{"compound": "HZO (HfZrO4)", "space_group": "Pc, #7", "system": "Ti substituting for Hf complexed with C substituting for O (TiHf–CO), polar orthorhombic, layer-by-layer Hf/Zr ordering on (001), defect charge -2, O site (nearest neighbors: 2 Hf at 2.12–2.24 Å, 2 Zr at 2.15–2.26 Å)", "method": "r²SCAN", "remark": "such values missed their lab check, which had only other elements", "Zr 3d binding energy shift relative to defect-free bulk in the initial-state approximation (single atom 2.6 Å from the defect centre) [eV]": -0.96, "Hf 4f binding energy shift relative to defect-free bulk in the initial-state approximation (single atom 2.7 Å from the defect centre) [eV]": -0.70, "Zr 3d binding energy shift relative to defect-free bulk in the initial-state approximation (single atom 2.9 Å from the defect centre) [eV]": -0.79}